Formula & Symmetry & Theory & Formation energy [eV/atom] \\
\hline
CdP₂O₆ & C2/c & r2SCAN meta-GGA & -2.17 \\